{"compound": "TlCsF3", "space_group": "Fm-3m", "method": "DFT-r2SCAN", "electrons per atom (filled shells, Cs 5p)": 5.9, "band centre from the valence band top (filled shells, Cs 5p) [eV]": -7.01, "electrons per atom (filled shells, Tl 6s)": 1.2, "band centre from the valence band top (filled shells, Tl 6s) [eV]": -3.33, "electrons per atom (filled shells, Tl 6p)": 0.5, "band centre from the valence band top (filled shells, Tl 6p) [eV]": -4.16}
{"compound": "double perovskite DyBa2SbO6", "method": "DFT-r2SCAN", "electrons per atom (filled shells, Ba 5p)": 5.9, "band centre from the valence band top (filled shells, Ba 5p) [eV]": -10.65, "electrons per atom (filled shells, Dy 5d)": 1.4, "band centre from the valence band top (filled shells, Dy 5d) [eV]": -2.48, "electrons per atom (filled shells, Sb 5s)": 0.7, "band centre from the valence band top (filled shells, Sb 5s) [eV]": -7.23}
{"compound": "MoYON2", "space_group": "P1", "method": "DFT-r2SCAN", "electrons per atom (filled shells, Y 4d)": 1.2, "band centre from the Fermi level (filled shells, Y 4d) [eV]": -4.83, "electrons per atom (filled shells, Mo 4d)": 3.9, "band centre from the Fermi level (filled shells, Mo 4d) [eV]": -4.90, "electrons per atom (filled shells, O 2p)": 4.9, "band centre from the Fermi level (filled shells, O 2p) [eV]": -4.90}
{"compound": "LuKPo2", "space_group": "P63/mmc", "method": "r2SCAN+rVV10", "electrons per atom (filled shells, K 3p)": 6.0, "band centre from the valence band top (filled shells, K 3p) [eV]": -14.50, "electrons per atom (filled shells, Lu 5d)": 1.8, "band centre from the valence band top (filled shells, Lu 5d) [eV]": -2.72, "electrons per atom (filled shells, Lu 4f)": 14, "band centre from the valence band top (filled shells, Lu 4f) [eV]": -5.39}
{"compound": "BaRhIn", "space_group": "Pnma", "method": "DFT-r2SCAN", "electrons per atom (filled shells, Ba 5p)": 5.9, "band centre from the Fermi level (filled shells, Ba 5p) [eV]": -13.57, "electrons per atom (filled shells, Rh 4d)": 8.7, "band centre from the Fermi level (filled shells, Rh 4d) [eV]": -1.72, "electrons per atom (filled shells, In 5s)": 1.4, "band centre from the Fermi level (filled shells, In 5s) [eV]": -5.52}
{"compound": "IrRh5Fe2", "space_group": "I4/mmm", "method": "DFT-r2SCAN", "electrons per atom (filled shells, Fe 3d)": 6.4, "band centre from the Fermi level (filled shells, Fe 3d) [eV]": -3.67, "electrons per atom (filled shells, Rh 4d)": 8.3, "band centre from the Fermi level (filled shells, Rh 4d) [eV]": -2.93, "electrons per atom (filled shells, Ir 5d)": 7.9, "band centre from the Fermi level (filled shells, Ir 5d) [eV]": -3.30}
{"compound": "C7H7ClN2S", "space_group": "P-1", "method": "r2SCAN+rVV10", "electrons per atom (filled shells, S 3p)": 4.4, "band centre from the valence band top (filled shells, S 3p) [eV]": -1.12, "electrons per atom (filled shells, Cl 3p)": 5.1, "band centre from the valence band top (filled shells, Cl 3p) [eV]": -3.48}
{"compound": "C5H3ClCuN2O2", "space_group": "Pbcm", "method": "r2SCAN+rVV10", "electrons per atom (filled shells, Cu 3d)": 9.2, "band centre from the valence band top (filled shells, Cu 3d) [eV]": -2.84, "electrons per atom (filled shells, C 2p)": 2.2, "band centre from the valence band top (filled shells, C 2p) [eV]": -6.60, "electrons per atom (filled shells, O 2p)": 4.7, "band centre from the valence band top (filled shells, O 2p) [eV]": -4.78}
{"compound": "SnIn11", "space_group": "P6/mmm", "method": "DFT-r2SCAN", "electrons per atom (filled shells, In 5s)": 1.3, "band centre from the Fermi level (filled shells, In 5s) [eV]": -4.53, "electrons per atom (filled shells, In 5p)": 1.7, "band centre from the Fermi level (filled shells, In 5p) [eV]": -3.59, "electrons per atom (filled shells, Sn 5s)": 1.7, "band centre from the Fermi level (filled shells, Sn 5s) [eV]": -6.34}
{"compound": "TiSb3S8", "space_group": "R-3m", "method": "r2SCAN+rVV10", "electrons per atom (filled shells, Ti 3d)": 2.6, "band centre from the Fermi level (filled shells, Ti 3d) [eV]": -2.81, "electrons per atom (filled shells, Sb 5s)": 1.7, "band centre from the Fermi level (filled shells, Sb 5s) [eV]": -9.62, "electrons per atom (filled shells, Sb 5p)": 2.4, "electrons per atom (filled shells, S 3p)": 4.5}
{"compound": "CeCa2Tl3Se6", "space_group": "C2/m", "method": "r2SCAN+rVV10", "electrons per atom (filled shells, Tl 6s)": 1.8, "band centre from the Fermi level (filled shells, Tl 6s) [eV]": -4.07, "electrons per atom (filled shells, Tl 6p)": 1.0, "electrons per atom (filled shells, Ce 5d)": 2.2, "electrons per atom (filled shells, Ce 4f)": 1.0, "band centre from the Fermi level (filled shells, Ce 4f) [eV]": -0.78}
{"compound": "TcCe7Br12", "space_group": "R-3", "method": "r2SCAN+U", "electrons per atom (filled shells, Ce 5d)": 1.7, "band centre from the Fermi level (filled shells, Ce 5d) [eV]": -3.63, "electrons per atom (filled shells, Ce 4f)": 1.3, "band centre from the Fermi level (filled shells, Ce 4f) [eV]": -1.58, "electrons per atom (filled shells, Tc 4d)": 6.2, "band centre from the Fermi level (filled shells, Tc 4d) [eV]": -2.21}
{"compound": "Rh4La2Li2B", "space_group": "I4/mmm", "method": "DFT-r2SCAN", "electrons per atom (filled shells, La 5d)": 2.3, "band centre from the Fermi level (filled shells, La 5d) [eV]": -2.61, "electrons per atom (filled shells, La 4f)": 0.3, "band centre from the Fermi level (filled shells, La 4f) [eV]": -1.95, "electrons per atom (filled shells, Rh 4d)": 8.4, "band centre from the Fermi level (filled shells, Rh 4d) [eV]": -2.43}
{"compound": "Os3URb2O12", "space_group": "C2", "method": "DFT-r2SCAN", "electrons per atom (filled shells, Os 5d)": 5.2, "band centre from the Fermi level (filled shells, Os 5d) [eV]": -4.84, "electrons per atom (filled shells, O 2p)": 4.8, "band centre from the Fermi level (filled shells, O 2p) [eV]": -4.21}
{"compound": "LiTl2AsI6", "space_group": "R3", "method": "r2SCAN+rVV10", "electrons per atom (filled shells, I 5p)": 5.3, "band centre from the valence band top (filled shells, I 5p) [eV]": -1.64}
{"compound": "Sn2GaMg4", "space_group": "I4/mmm", "method": "DFT-r2SCAN", "electrons per atom (filled shells, Sn 5p)": 3.8, "band centre from the Fermi level (filled shells, Sn 5p) [eV]": -2.63}